compound, symmetry, method, result
Tl3NpSb3S8, "R-3m, no. 166", r2SCAN+rVV10, electron effective mass m* 0.21 mₑ
NbS2Br2, C2/m, r2SCAN+rVV10, electron effective mass in a direction tilted 3 degrees from the a axis 0.79 mₑ; conduction-band effective mass along b 1.4 mₑ; electron mass 3° off the ab-plane normal 2.8 mₑ
europium platinum antimonide EuPtSb, "Pnma, no. 62", DFT (r2SCAN), Eu 5d electron count per atom (filled states) 1.8; Eu 4f electron count per atom (filled states) 6.8; centroid of the occupied Eu 4f PDOS (E_F = 0) -0.34 eV; Pt 5d electron count per atom (filled states) 9.1; centroid of the occupied Pt 5d PDOS (E_F = 0) -3.25 eV; Sb 5s electron count per atom (filled states) 1.5
intermetallic TiNbGa6, "P4/mmm, no. 123", DFT (r2SCAN), Re(ε) at 633 nm 17; dielectric loss factor ε″ at 633 nm wavelength 21
La2Pd9Ag, P4/mmm, DFT (r2SCAN), La 5d projected DOS at the Fermi level (states/eV per La atom) 0.45; La 4f projected DOS at the Fermi level (states/eV per La atom) 0.026; Pd 4d projected DOS at the Fermi level (states/eV per Pd atom) 0.56; Ag 4d projected DOS at the Fermi level (states/eV per Ag atom) 0.17
NaBaBSe3, "C2/m, no. 12", r2SCAN+rVV10 shifted to the HSE06 gap, zero-frequency electronic refractive index 2.22; electronic dielectric constant 4.94; real part of the complex refractive index at 589 nm 2.34; optical anisotropy Δn in the long-wavelength limit 0.296; Δn at 589 nm 0.367; V-number 13
Li3Rh2Al4, P-3m1, DFT (r2SCAN), average Li Bader charge 0.83 e; average Rh Bader charge -3.65 e; average Al Bader charge 1.20 e
intermetallic Ru4Zn3, "I4/mmm, no. 139", DFT (r2SCAN), ⟨V_Bader⟩(Ru) 14.7 Å^3; ⟨V_Bader⟩(Zn) 12.1 Å^3
CsYGeSe3, "P2_1/m, no. 11", r2SCAN+rVV10 shifted to the HSE06 gap, "theoretical energy difference ΔE (absorption onset minus band gap) 0.16 eV; E_onset (direct absorption, α = 10/μm) 2.33 eV; α_direct at λ = 589 nm 2.4 per μm; η_max of an ideal 0.5 μm thick solar cell (direct transitions only) 25.0 %"
intermetallic Sr3Mg2Ag4, "C2/m, no. 12", DFT (r2SCAN), ⟨V_Bader⟩(Sr) 22.0 Å^3; ⟨V_Bader⟩(Mg) 12.9 Å^3; ⟨V_Bader⟩(Ag) 39.7 Å^3
intermetallic ScMoGa, "Imma, no. 74", DFT (r2SCAN), V/N 17.6 Å³/atom
yttrium germanide Y2Ge5, "Pmmn, no. 59", DFT (r2SCAN), "plasma frequency ω_p 4.89 eV; Fermi velocity v_F (rms) 7.61 ×10⁵ m/s; ρλ 17.0 ×10⁻¹⁶ Ω m²; ħω_p,min 1.59 eV; Drude plasma energy (maximum over directions) 6.05 eV; resistivity scaling figure of merit ρλ for the best axis 11.3 ×10⁻¹⁶ Ω m²"